Computed values

Task: estimate the optPBE-vdW result for a (100)-oriented YAgSSe surface [P21] (slab thickness = 12.5 Å).
Answer: ionization potential (IP) 5.50 eV

Task: estimate the MS2 result for Ti4IrAg [P4/mmm].
Answer: electronic density of states near the Fermi level (within about 0.4 eV) 0.530 states/eV per atom

Task: estimate the r²SCAN+SOC result for V3Ir [Fm-3m].
Answer: electronic density of states near the Fermi level (within about 0.4 eV) 0.699 states/eV per atom

Task: estimate the DFT (r2SCAN) result for a neutral manganese vacancy defect (Vac(Mn)) in RaMnN3 [Cmcm] (calculated in a cell of 30 atoms).
Answer: electronic density of states near the Fermi level (within about 0.4 eV) 0.351 states/eV per atom

Task: estimate the DFT (LDA) result for Ca2LaYAl4Si4 [C2/m].
Answer: electronic density of states near the Fermi level (within about 0.4 eV) 0.426 states/eV per atom

Q: What does hybrid DFT (HSE06) give for Mg2CdZn4O7 [R3m]?
A: The calculated width of the largest electronic gap close to E_F is 2.078 eV and the calculated ε(lowest unoccupied) − ε(highest occupied) is 2.078 eV.

Q: What does r²SCAN+D3(BJ)-ATM give for a neutral arsenic vacancy defect (Vac(As)) (site 4 of 6) in In4Al3PAs6 [R3m] (calculated in a cell of 42 atoms)?
A: The calculated ε(lowest unoccupied) − ε(highest occupied) is 0.000 eV.

Task: estimate the HISS result for ordered Cs0.5Li0.5I [P4/nmm].
Answer: calculated E_gap 4.80 eV

Task: estimate the SOGGA result for Mo substituting for Ti in TiS [P-6m2] (1 in 18) (remark: doubtful: it includes the strain energy of another functional's geometry).
Answer: substitution energy E_sub 2.15 eV

Q: What does DFT-PBEsol give for BaCuO4 [P-1]?
A: The V/N is 14.1 Å3/atom.

Q: What does DFT-PBEsol give for a (100)-oriented La2Sb surface [I4/mmm] (slab thickness = 6.9 Å)?
A: The workfunction is 2.85 eV.

Q: What does DFT (r2SCAN) give for titanium-site tantalum (Ta(Ti)) in TiNi2Al3 [P4/mmm] (1 in every 4 substituted)?
A: The electronic density of states near the Fermi level (within about 0.4 eV) is 0.480 states/eV per atom.

Task: estimate the DFT-PBEsol result for scandium-site aluminum (Al(Sc)) in ScAgZrSe4 [Imma] (1 in every 4 substituted).
Answer: substitution energy E_sub 2.48 eV

Task: estimate the DFT-PBEsol result for a (11-20)-oriented wurtzite InBi surface (slab thickness = 4.7 Å).
Answer: electron affinity (EA) 3.48 eV

Q: What does DFT (LDA) give for MgNi6As3P [P-6m2]?
A: The electronic density of states near the Fermi level (within about 0.4 eV) is 0.579 states/eV per atom.

Q: What does hybrid DFT (HSE06) give for the (100) surface of Fr2VOF5 [I4mm] (6.3 Å film)?
A: The average nearest-neighbor distance ⟨d_NN⟩ is 2.062 Å, the film thickness measured between the outermost atomic centers is 5.449 Å and the shortest nearest-neighbor distance is 1.588 Å.